First-principles data

We ran rev-vdW-DF2 on the band of the Mo-Cl stretch of Cl bonded to Mo (mixed with the skeletal bend at Si bonded to four O; skeletal bend at Mo bonded to four Cl and two O; 2 modes per cell) at the reacting site before the step O-H* + O-MoCl4* → (O)2MoCl3* + HCl (earlier: MoCl5 binds at O-H and loses Cl as HCl) on amorphous SiO2 with 4.1 OH/nm² (supercell cross-section 1.5 nm²) (remark: not checked against measurements; one small patch, and a learned potential made the glass; less sure, as it couples to atoms that were held) and found that its infrared intensity (per cell, field normal to the surface) is 68 km/mol.
We ran harmonic transition-state theory on r²SCAN+rVV10//rev-vdW-DF2 on the loss of one H atom from adsorbed N(CH3)2 to the N/Ti-terminated TiN(100) surface, leaving CH3NCH2* and H* (remark: the same calculation in rev-vdW-DF2 missed its lab check on barriers; the saddle has no imaginary mode on a rigid slab) and found that its log10 of the forward rate constant in s⁻¹ (200 °C) is 2.2, its log10 of the forward rate constant in s⁻¹ (300 °C) is 3.9, its log10 of the forward rate constant in s⁻¹ (400 °C) is 5.2 and its log10 of the backward rate constant in s⁻¹ (300 °C, per site at unit coverages) is 12.4.